Ba1 Ir1 Sr1 (P21/m)
functional: r2SCAN+rVV10
average Bader charge of Ba: 0.70 e
average Bader charge of Sr: 0.84 e
average Bader charge of Ir: -1.54 e

CaCuF4 (I41/a)
functional: r2SCAN+U
average Bader charge of Ca: 1.70 e
average Bader charge of Cu: 1.42 e
average Bader charge of F: -0.78 e